Calculated properties

| formula | case | method | remark | result |
|---|---|---|---|---|
| O-terminated TiN(111) with 1 ML O on the sites of the next N layer and H on 1/3 of the O atoms | HfCl4 adsorbed on a full inhibitor layer of trimethoxy(propyl)silane (bound by Si(nPr)(OMe)3 + H* → SiC5H13O2* + CH4O; 1.8 per nm²), 1.62 nm² supercell | r2SCAN+rVV10 | - | closest approach of the molecule's Cl to any inhibitor H atom 2.84 angstrom; z(Hf, precursor) − z(top heavy atom, undisturbed layer) -0.3 angstrom; net Bader charge of the adsorbed molecule 0.01 e |
| clean Cu(111) | dichlorobis(cyclopentadienyl)hafnium adsorbed on a full inhibitor layer of butanethiol (bound by BuSH → C4H9S* + ½ H2; 6.1 per nm²), 1.48 nm² supercell | r2SCAN+rVV10 | - | closest approach of the molecule's Cl to any inhibitor H atom 2.82 angstrom; z(Hf, precursor) − z(top heavy atom, undisturbed layer) 4.3 angstrom; net Bader charge of the adsorbed molecule 0.00 e |
| hydroxylated m-ZrO2(-111) with 4.5 bridging OH/nm² | MoCl5 adsorbed on a full inhibitor layer of (dimethylamino)trimethylsilane (bound by SiMe3(NMe2) + H* → SiC3H9* + C2H7N; 3.0 per nm²), 1.33 nm² supercell | r2SCAN+rVV10 | - | closest approach of the molecule's Cl to any inhibitor H atom 2.83 angstrom; z(Mo, precursor) − z(top heavy atom, undisturbed layer) 2.8 angstrom; net Bader charge of the adsorbed molecule -0.02 e |
| amorphous TiO2 with 4.1 OH per nm² | MoO2Cl2 adsorbed on a full inhibitor layer of aniline (bound by aniline + OH* → C6H6N* + H2O; 2.7 per nm²), 1.46 nm² cell | r2SCAN+rVV10 | one patch of a glass that a learned potential made | closest approach of the molecule's Cl to any inhibitor H atom 2.58 angstrom; closest approach of the molecule's Mo to any inhibitor N atom 2.19 angstrom; shortest oxygen–titanium distance, from the molecule to the surface 2.01 angstrom; z(Mo, precursor) − z(top heavy atom, undisturbed layer) -2.0 angstrom; net Bader charge of the adsorbed molecule -0.20 e |